Computed values

- Cu3Ag3Sn2Sb2 in Pm, monoclinic: PBEsol (remark: doubtful: the cell and its end members may not have kept one structure) enthalpy of mixing ΔH_mix from the P21/m end members Ag3SnSb and Cu3SnSb 20.18 meV per atom